DFT results

Formula, System, Functional, Remark, Result
diamond (C), "substitutional Se impurity (SeC), charge +1, spin 1/2, about Cs symmetry, nucleus: C with 3 C at 1.52 to 1.53 Å and 1 Se at 1.84 Å, 1.84 Å from the atom with the most spin", PBEsol on HSE06 geometries, -, isotropic ¹³C hyperfine coupling constant 66.8 MHz; anisotropic ¹³C HFC A_aniso (A∥ = A_iso + 2A_aniso) 2.32 MHz; spin-up minus spin-down electron count in the atom's Voronoi cell 0.022 electrons
amorphous Ga-Zn-O with Ga:Zn = 2:1, "Zn atom (bonded to 3 O; to 4 O without the defect; 2.36 Å from the defect) at interstitial H (charge -1; as H on metal; nearest metals Ga at 1.5 Å, Zn at 2.4 Å, Ga at 2.5 Å, Ga at 2.9 Å and Ga at 3.3 Å)", r2SCAN meta-GGA, such values missed their lab check; a learned potential made the glass; usually not the lowest form at this charge, QCC C_Q for Zn-67 55.8 MHz; η_Q 0.23